Simulation summary

W on Ag(111) in pseudomorphic registry | r²SCAN+rVV10 (remark: this method missed its lab check on wetting) | ΔE per atom for adding monolayer 1 from unstrained bulk metal (< 0 for wetting) 2.26 eV | incremental formation energy per atom of layer 2 vs. unstrained bulk metal -0.09 eV | incremental formation energy per atom of layer 3 vs. unstrained bulk metal 0.48 eV | energy per unit area to cover the bare substrate with one monolayer taken from the bulk metal 5.02 J m⁻² | binding energy per atom of the first monolayer relative to free atoms (positive = bound) 6.10 eV | energy per atom for the first ML to go subsurface, under the outermost substrate layer -0.50 eV
gaseous RhCp(C2H4)(CO), name: carbonyl(cyclopentadienyl)(ethylene)rhodium | ωB97M-V//ωB97X-D3(BJ) | C 2p contribution to the hole orbital after ionisation without geometry relaxation 66 % | Rh 4d contribution to the hole orbital after ionisation without geometry relaxation 26 % | O 2p contribution to the hole orbital after ionisation without geometry relaxation 5 % | r_rms (ionized orbital, vertical ionization) 2.1 angstrom
SiGe:P (F-43m, [P] = 1.5×10²¹ cm⁻³, 6.25% of the Ge sublattice), ordered alloy, periodic array of neutral dopants, at the undoped r2SCAN lattice, no spin-orbit coupling | LAK on r²SCAN geometries (remark: the same calculation in HSE06 missed its lab check) | optical effective mass for the same electron doping modeled by a rigid Fermi-level shift in the undoped host 0.406 mₑ | unscreened plasma frequency ħω_p (rigid-band model of the undoped host, same electron density) 2.23 eV
amorphous InGaZnO4 of low density (4.75 g/cm³), O atom (neighbours Ga at 1.87 Å (which has 4 O), In at 2.09 Å (5 O), In at 2.21 Å (5 O), In at 2.54 Å (4 O); 2.4 Å from the defect) at an O vacancy (charge 0; the missing O was bonded to 2 In and 1 Ga; nearest metals Ga at 1.9 Å, In at 1.9 Å, In at 2.4 Å, Zn at 3.3 Å and Zn at 3.4 Å) | DFT (r2SCAN) (remark: not checked against measurements; a learned potential made the glass; the structure isn't a minimum in HSE06; with the core hole its sign may differ) | initial-state chemical shift of the O 1s binding energy from its mean in the defect-free film 0.72 eV | initial-state ΔBE(O 1s) vs. the same atom without the defect 0.90 eV